At the r2SCAN molecular dynamics level, a primary knock-on oxygen atom in IGZO (layered Ga/Zn-ordered structure (b < a < c), PKA bonded to 1 Ga and 3 In, 182-atom supercell at 0 K, recoil along [-0.05 1 0.05], 39° from aiming at a bonded neighbour, passing 0.5 Å from the O atom 3.3 Å ahead) (remark: this method missed its lab check in oxides; may be off, as a trajectory didn't conserve energy well; may depend on the k-points and the cell's size; from the kinematics of one head-on collision with a free atom) shows a kinematic threshold energy Eth of incident Xe ions for any lasting lattice damage of 38.7 eV and a minimum incident electron energy to transfer the threshold displacement energy (any surviving defect) of 99.7 keV.